cubic YBi3O6 (space group Ia-3), (321) surface | r2SCAN (remark: perhaps lowered by a distortion) | surface formation energy 0.5 J/m^2